Simulation summary

1. NiSe2 in P-3m1, biaxially strained by -2.4% in the (0001) plane: r²SCAN+D3(BJ) lattice strain Δd/d_0 of the (0001) planes 3.302 %
2. Cs2Rb2BeAsP in R3m, biaxially strained by +0.75% in the (0001) plane: DFT-r2SCAN lattice strain Δd/d_0 of the (0001) planes -0.318 %
3. CsKPbF6 in P3m1, biaxially strained by -3% in the (0001) plane: DFT-r2SCAN lattice strain Δd/d_0 of the (0001) planes 3.342 %
4. TiMoSSe3 in P3m1, biaxially strained by +0.8% in the (0001) plane: r²SCAN+D3(BJ) lattice strain Δd/d_0 of the (0001) planes -0.366 %
5. CsRbTeF6 in P3, biaxially strained by +1% in the (0001) plane: DFT-r2SCAN lattice strain Δd/d_0 of the (0001) planes -0.991 %
6. ordered Mg0.25Cd0.75S0.75Se0.25 in P3m1, biaxially strained by -2.4% in the (0001) plane: DFT-r2SCAN lattice strain Δd/d_0 of the (0001) planes 2.185 %
7. AlTe in R-3m, biaxially strained by -1.5% in the (0001) plane: r²SCAN+D3(BJ) lattice strain Δd/d_0 of the (0001) planes 0.825 %
8. WMo2Se2Te4 in P3m1, -2% biaxial strain in the (0001) plane: r²SCAN+rVV10 lattice strain Δd/d_0 of the (0001) planes 0.870 %